When LiSc3Rh8Ga4 (space group Pm-3m) is calculated with r²SCAN, the rigidity modulus is 85 GPa and the Young's modulus is 220 GPa. When Mn2FeGaAl2 (space group P4/mmm) is calculated with r²SCAN, the rigidity modulus is 66 GPa and the Young's modulus is 166 GPa. We ran r2SCAN+U+rVV10 on TlNi2GeO3(AsO4) (space group P31c) and found that its rigidity modulus is 55 GPa and its Young's modulus is 143 GPa. When Sr2NiSbO6 (space group I4/m) is calculated with r²SCAN, the rigidity modulus is 72 GPa and the Young's modulus is 187 GPa. When NiAu7In (space group Cm) is calculated with r²SCAN, the rigidity modulus is 20 GPa and the Young's modulus is 56 GPa. We ran GGA-PBEsol on KCuIn2S4 (space group I-42m) and found that its rigidity modulus is 11 GPa and its Young's modulus is 32 GPa. When NbO2 (tetragonal, I41/a) is measured, the shear modulus is 97.19 GPa (296 K, Hill average from single-crystal constants, ultrasonic pulse). When NbO2 (space group P2_1/c) is calculated with r²SCAN, the rigidity modulus is 87 GPa and the Young's modulus is 232 GPa. When Ir2BeSi (space group Fm-3m) is calculated with r²SCAN, the rigidity modulus is 120 GPa and the Young's modulus is 317 GPa. When FeCoAlGe (space group F-43m) is calculated with r²SCAN, the rigidity modulus is 108 GPa and the Young's modulus is 268 GPa. When Lu7GeNb7WO32 (space group P2) is calculated with r²SCAN, the rigidity modulus is 66 GPa and the Young's modulus is 173 GPa. We ran r²SCAN on Zr4Sb2O (space group I4/mmm) and found that its rigidity modulus is 26 GPa and its Young's modulus is 72 GPa. When Y2SeS2 (space group Ibca) is calculated with r2SCAN+rVV10, the rigidity modulus is 26 GPa and the Young's modulus is 68 GPa. When TiAlSi (space group Cmcm) is calculated with r²SCAN, the rigidity modulus is 99 GPa and the Young's modulus is 236 GPa. We ran r²SCAN on NaMg4Ta4WRu2 (space group P4/mmm) and found that its rigidity modulus is 45 GPa and its Young's modulus is 113 GPa. We ran r2SCAN+rVV10 on Li2Sn3O7 (space group P-1) and found that its rigidity modulus is 46 GPa and its Young's modulus is 114 GPa. When Y2WO6 (space group P2_12_12_1) is calculated with r2SCAN+rVV10, the rigidity modulus is 68 GPa and the Young's modulus is 176 GPa. When Co2Ir3 (space group C2/m) is calculated with r²SCAN, the rigidity modulus is 145 GPa and the Young's modulus is 370 GPa. When NiRu3Os6Cu6Zn2H2 (space group P3m1) is calculated with r²SCAN, the rigidity modulus is 111 GPa and the Young's modulus is 288 GPa. When BeCN2 (space group I-42d) is calculated with r²SCAN, the rigidity modulus is 55 GPa and the Young's modulus is 143 GPa. When Y6Al4Zr6N9 (space group P-3m1) is calculated with r²SCAN, the rigidity modulus is 115 GPa and the Young's modulus is 280 GPa. We ran r²SCAN on Pd3S2 (space group R32) and found that its rigidity modulus is 34 GPa and its Young's modulus is 93 GPa. We ran r2SCAN+rVV10 on SrY3Si4 (space group Cmcm) and found that its rigidity modulus is 59 GPa and its Young's modulus is 142 GPa. When Ni6SnTe2 (space group I4mm) is calculated with GGA-PBEsol, the rigidity modulus is 53 GPa and the Young's modulus is 141 GPa. We ran r²SCAN on NaTaNb12O33 (space group Amm2) and found that its rigidity modulus is 36 GPa and its Young's modulus is 92 GPa.